DFT results

r2SCAN gives a Ga atom (bonded to 6 O at 1.90 to 2.12 Å) in amorphous Ga-Zn oxide (Ga:Zn = 5:1) (defect-free, quenched sample 7) (remark: such values missed their lab check; a learned potential made the glass) a ⁷¹Ga quadrupolar coupling constant C_Q of -15.2 MHz and a η (EFG) of 0.72.